DFT results

## Ca₂Ir₃PtSi₄ in #21, aluminum substituting for silicon (site 2 of 3), substitution level 1/12
SCAN+rVV10 results
remark: doubtful: it includes the strain energy of another functional's geometry
substitution energy E_sub: -0.09 eV

## H₃Sn₂PCO₃Cl₂ in #2, arsenic substituting for carbon, substitution level 1/4
rVV10 results
substitution energy E_sub: 3.45 eV

## PtTe in #194, manganese substituting for platinum, substitution level 1/16
MACE-MPA-0 (machine-learned potential) results
substitution energy E_sub: 0.15 eV

## V4HfTiO10 in Amm2, N substituting for O (next to 1 Hf and 2 V), 1 in 30
HSE06 results
substitution energy E_sub: 3.68 eV